- Ti2Zn3Al3 (Pmmm), neutral vacancy on the Al sublattice (V_Al) (site 2 of 3), 32-atom cell, from the pure elements: optB88-vdW (remark: doubtful: it includes the strain energy of another functional's geometry) formation enthalpy 2.05 eV
- LaCuPdSb2 (P4/nmm), neutral interstitial B atom (B_i), 40-atom cell, from the pure elements: vdW-DF3-opt2 (remark: doubtful: it includes the strain energy of another functional's geometry) formation enthalpy 2.26 eV
- CsMg3CdAs3 (Pmm2), neutral As-on-Mg antisite defect (As_Mg) (site 1 of 3), 32-atom cell, from the pure elements: PBEsol formation enthalpy 2.15 eV
- YbRh2Si2 (I4/mmm), neutral Si-on-Rh antisite, 25-atom cell, from the pure elements: HSE06 (remark: doubtful: it includes the strain energy of another functional's geometry) formation enthalpy 3.19 eV
- YGa5Al (P4/mmm), neutral Ga interstitial, 28-atom cell, from the pure elements: r2SCAN formation enthalpy 0.07 eV
- TiSiO4 (titanium orthosilicate) (F-43m), neutral interstitial Li atom (Li_i), 24-atom cell, from the pure elements: PBEsol formation enthalpy 1.11 eV
- MoRh7 (Fm-3m), neutral interstitial C atom (C_i), 32-atom cell, Rh-rich: r2SCAN formation enthalpy 1.02 eV
- Cd6S5Se (P2/m), neutral Cd self-interstitial (Cd_i), 48-atom cell, from the pure elements: r2SCAN formation enthalpy 1.92 eV
- Ba2Sr7 (P-31m), neutral Ba-on-Sr antisite defect (Ba_Sr) (next to 2 Ba and 10 Sr), 27-atom cell, Sr-rich: r2SCAN+D4 formation enthalpy -0.07 eV
- Ti2HfNb2C5 (R3m), neutral Nb-on-Ti antisite defect (Nb_Ti) (site 2 of 2), 40-atom cell, from the pure elements: r2SCAN+SOC formation enthalpy 0.51 eV
- KScSe2 (R-3m), neutral Se self-interstitial (Se_i), 28-atom cell, from the pure elements: PBEsol formation enthalpy 1.73 eV
- Ca4MgAg3 (P4/mmm), neutral Ag-on-Mg antisite, 32-atom cell, from the pure elements: PBEsol formation enthalpy -0.64 eV
- Ga3N2P (I-4m2), neutral vacancy on the Ga sublattice (V_Ga) (next to 2 N and 2 P), 30-atom cell, from the pure elements: PET-MAD-S 1.6 (machine-learned potential) formation enthalpy 2.24 eV
- TiSbTe (C2/m), neutral vacancy on the Sb sublattice (V_Sb), 30-atom cell, from the pure elements: HSE06 (remark: doubtful: it includes the strain energy of another functional's geometry) formation enthalpy 1.23 eV
- Mg2Ag5Cu (Pbam), neutral Mg self-interstitial (Mg_i), 32-atom cell, from the pure elements: SCAN+rVV10 (remark: doubtful: it includes the strain energy of another functional's geometry) formation enthalpy 1.12 eV
- ScHf3Zr2 (P-62m), neutral vacancy on the Zr sublattice (V_Zr), 48-atom cell, from the pure elements: optB88-vdW (remark: doubtful: it includes the strain energy of another functional's geometry) formation enthalpy 2.43 eV